Computed values

We ran r2SCAN+rVV10 on the (213) face of Ag₂ZnGeTe₄ (#82) (remark: may be polar) and found that its surface energy σ is 0.5 J/m2. When the (100) surface of Hf3P (P42/n) is calculated with DFT (r2SCAN), the surface energy σ is 2.1 J/m2. We ran DFT (r2SCAN) on the (101) surface of Ag2AlBSe4 (I-4) and found that its surface energy σ is 0.3 J/m2. When the (10-17) face of Ni₅O₈ (nickel oxide) (#166) is calculated with r2SCAN+U+rVV10 (remark: may be polar), the surface energy σ is 1.5 J/m2. We ran DFT-PBEsol on the (0001) face of ScAuGe (scandium gold germanide) (#186) and found that its surface energy σ is 1.4 J/m2. When the (01-12) surface of SnV6O12 (R-3) is calculated with DFT (r2SCAN), the surface energy σ is 1.1 J/m2. When the (100) face of Sc₃SbTe₂ (#63) is calculated with r2SCAN+rVV10, the surface energy σ is 0.9 J/m2. When the (111) face of Ca-Au-Bi compound Ca₃Au₂Bi₂ (#65) is calculated with r2SCAN+rVV10, the surface energy σ is 0.8 J/m2. When the (211) surface of K2ZnGeTe4 (I-42m) is calculated with r2SCAN+rVV10, the surface energy σ is 0.4 J/m2. When the (10-12) face of Ag₂P₃O₉ (#193) is calculated with DFT (r2SCAN), the surface energy σ is 0.4 J/m2. We ran r2SCAN+rVV10 on the (010) face of Tl₂Cu₂SnTe₄ (thallium copper tin telluride) (#42) (remark: may be polar) and found that its surface energy σ is 0.5 J/m2. We ran DFT (r2SCAN) on the (331) face of V-Ru-Os compound V₂RuOs (#225) and found that its surface energy σ is 2.9 J/m2.